Simulation summary

## amorphous HfO2 with 6.7×10¹⁴ OH/cm², reaction O-H* + ZnEt2 → O-ZnEt* + C2H6 (ZnEt2 = diethylzinc) at a full inhibitor layer of butanethiol (bound by BuSH + OH* → C4H9S* + H2O; 3.3 per nm²), less one molecule per cell,, 1.19 nm² cell, gas at 10 Pa
transition-state theory on r2SCAN+rVV10 results
remark: not checked against measurements; one patch of a glass that a learned potential made; with estimated vibrations
log10 of the net rate per site in s⁻¹ at 150 °C, ignoring competing reactions: 1.8
log10 of the net rate per site in s⁻¹ at 250 °C, ignoring competing reactions: 1.3
log10 of the net rate per site in s⁻¹ at 350 °C, ignoring competing reactions: 1.0

## clean Ru(0001), reaction Ru(tmm)(CO)3 → Ru(tmm)(CO)2* + CO* (Ru(tmm)(CO)3 = tricarbonyl(trimethylenemethane)ruthenium) at a full inhibitor layer of pinacolborane (bound by HBpin → BC6H12O2* + ½ H2; 2.5 per nm²), 1.57 nm² cell, gas at 10 Pa
transition-state theory on r2SCAN+rVV10 results
remark: not checked against measurements; from a constrained structure, not a true saddle; the final products' energy is unknown; the inhibitors move aside, over an unknown barrier; the top may be a constrained point on the way into the layer; with estimated vibrations
log10 of the net rate per site in s⁻¹ at 150 °C, ignoring competing reactions: -29.6
log10 of the net rate per site in s⁻¹ at 250 °C, ignoring competing reactions: -24.1
log10 of the net rate per site in s⁻¹ at 350 °C, ignoring competing reactions: -20.3

## bare TiN(100) slab, reaction [C2H5S]* + Ru(tmm)(CO)3 → [C2H5S]Ru(tmm)(CO)2* + CO (Ru(tmm)(CO)3 = tricarbonyl(trimethylenemethane)ruthenium) at a full inhibitor layer of diethyl sulfide (bound by Et2S → C2H5S* + C2H5*; 2.2 per nm²), less one molecule per cell,, 1.78 nm² cell, gas at 10 Pa
transition-state theory on optB88-vdW//r2SCAN+rVV10 results
remark: not checked against measurements; a spectator ligand has slipped on or left its metal; an unconfirmed saddle; the separated products may be too high; the top may be a constrained point on the way into the layer; with estimated vibrations
log10 of the net rate per site in s⁻¹ at 150 °C, ignoring competing reactions: -7.1
log10 of the net rate per site in s⁻¹ at 250 °C, ignoring competing reactions: -6.2
log10 of the net rate per site in s⁻¹ at 350 °C, ignoring competing reactions: -5.6

## amorphous Al2O3 with 7.2×10¹⁴ OH/cm², reaction [C5H7O2]* + WCl5 → Cl* + [C5H7O2]WCl4* at a full inhibitor layer of acetylacetone (enol) (bound by Hacac + OH* → C5H7O2* + H2O; 3.6 per nm²), less one molecule per cell,, 1.11 nm² cell, gas at 10 Pa
transition-state theory on optB88-vdW//r2SCAN+rVV10 results
remark: not checked against measurements; a surface atom is drawn up, over an unknown barrier; from a constrained structure, not a true saddle; includes a rearrangement of the surface; one patch of a glass that a learned potential made; the product can fall back, so it assumes a further step that takes 1 s; the slab has a lower form; with estimated vibrations
log10 of the net rate per site in s⁻¹ at 250 °C, ignoring competing reactions: 0.3
log10 of the net rate per site in s⁻¹ at 400 °C, ignoring competing reactions: -2.9
log10 of the net rate per site in s⁻¹ at 550 °C, ignoring competing reactions: -4.9

## amorphous SiO2 with 4.1 OH per nm², reaction O-[C4H12NSi]* + Mo(NMe2)4 → O-Mo(NMe2)3* + [C4H12NSi]NMe2 (Mo(NMe2)4 = tetrakis(dimethylamido)molybdenum) at a full inhibitor layer of bis(dimethylamino)dimethylsilane (bound by SiMe2(NMe2)2 + H* → SiC4H12N* + C2H7N; 2.1 per nm²), 1.45 nm² cell, gas at 10 Pa
transition-state theory on ωB97M-V//r2SCAN+rVV10 results
remark: not checked against measurements; from a constrained structure, not a true saddle; its electronic state is in doubt; one patch of a glass that a learned potential made; the slab has a lower form; with estimated vibrations
log10 of the net rate per site in s⁻¹ at 150 °C, ignoring competing reactions: -29.3
log10 of the net rate per site in s⁻¹ at 250 °C, ignoring competing reactions: -24.7
log10 of the net rate per site in s⁻¹ at 350 °C, ignoring competing reactions: -21.5

## hydroxylated hexagonal La2O3(0001), with 10.0 OH per nm², reaction O-H* + MoCl5 → O-MoCl4* + HCl at a full inhibitor layer of butanethiol (bound by BuSH + OH* → C4H9S* + H2O; 5.8 per nm²), 1.20 nm² cell, gas at 10 Pa
transition-state theory on optB88-vdW//r2SCAN+rVV10 results
remark: not checked against measurements; from a constrained structure, not a true saddle; the final products' energy is unknown; the slab has a lower form; the surface has many forms, and lower ones may exist; with estimated vibrations
log10 of the net rate per site in s⁻¹ at 250 °C, ignoring competing reactions: -42.8
log10 of the net rate per site in s⁻¹ at 400 °C, ignoring competing reactions: -33.7
log10 of the net rate per site in s⁻¹ at 550 °C, ignoring competing reactions: -27.8

## clean Cu(111), reaction Hf(NMe2)4 → C8H23HfN4* + H* (by C-H scission; Hf(NMe2)4 = tetrakis(dimethylamido)hafnium) at a full inhibitor layer of butanoic acid (bound by nPrCOOH → C4H7O2* + ½ H2; 6.1 per nm²), 1.48 nm² cell, gas at 10 Pa
transition-state theory on r2SCAN+rVV10 results
remark: not checked against measurements; a surface atom is drawn up, over an unknown barrier; from a constrained structure, not a true saddle; the final products' energy is unknown; with estimated vibrations
log10 of the net rate per site in s⁻¹ at 150 °C, ignoring competing reactions: -46.7
log10 of the net rate per site in s⁻¹ at 250 °C, ignoring competing reactions: -38.8
log10 of the net rate per site in s⁻¹ at 350 °C, ignoring competing reactions: -33.4

## clean W(110), reaction Ru(tmm)(CO)3 → C7H5O3Ru* + H* (by C-H scission; Ru(tmm)(CO)3 = tricarbonyl(trimethylenemethane)ruthenium) at a full inhibitor layer of butanethiol (bound by BuSH → C4H9S* + ½ H2; 6.1 per nm²), 1.48 nm² cell, gas at 10 Pa
transition-state theory on optB88-vdW//r2SCAN+rVV10 results
remark: not checked against measurements; a structure isn't fully relaxed; from a constrained structure, not a true saddle; the final products' energy is unknown; with estimated vibrations
log10 of the net rate per site in s⁻¹ at 150 °C, ignoring competing reactions: -54.8
log10 of the net rate per site in s⁻¹ at 250 °C, ignoring competing reactions: -45.0
log10 of the net rate per site in s⁻¹ at 350 °C, ignoring competing reactions: -38.3